Computed values

Calculations on the (001) surface of MoCo2 (space group Cmcm) (10.2 Å film) with PBEsol yield an avg. NN distance rNN of 2.457 Å, an extent of the slab's atomic coordinates along the surface normal of 8.160 Å and a shortest interatomic distance of 2.438 Å.
With r²SCAN, we obtain for the ScRhCoSi₂ (100) surface (space group I4̄m2) (5.8 Å thick film) an avg. NN distance rNN of 2.391 Å, an extent of the slab's atomic coordinates along the surface normal of 4.139 Å and a shortest interatomic distance of 2.237 Å.
Calculations on the BaPt₂CuGa₄ (101̄0) surface (space group R3̄m) (3.7 Å thick film) with r²SCAN yield an avg. NN distance rNN of 2.552 Å, an extent of the slab's atomic coordinates along the surface normal of 5.100 Å and a shortest interatomic distance of 2.364 Å.
With r²SCAN, we obtain for the Cd₅S₄Se (112̄0) surface (space group R3̄m) (3.8 Å thick film) an avg. NN distance rNN of 2.505 Å, an extent of the slab's atomic coordinates along the surface normal of 2.526 Å and a shortest interatomic distance of 2.487 Å.